DFT results

A Ti dopant on an Al site (Ti(Al)) in AlN (charge 0, spin 1/2, about Cs symmetry, nucleus: Al with 4 N at 1.88 to 1.90 Å, 3.16 Å from the atom with the most spin, mean of 2 alike) was studied in r²SCAN on HSE06 geometries (remark: the isotropic part lacks core polarization), where its isotropic ²⁷Al hyperfine coupling a equals 9.88 MHz and its axial ²⁷Al hyperfine coupling b (A∥ = a + 2b) equals 1.00 MHz.

A Mo dopant on an Al site (Mo(Al)) in alpha-Al2O3 (charge +1, spin 1, about C1 symmetry, nucleus: Al with 6 O at 1.85 to 1.97 Å, 3.28 Å from the atom with the most spin) was studied in DD-PBE0 on HSE06 geometries (remark: the isotropic part lacks core polarization), where its isotropic ²⁷Al hyperfine coupling a equals 9.15 MHz and its axial ²⁷Al hyperfine coupling b (A∥ = a + 2b) equals 0.96 MHz.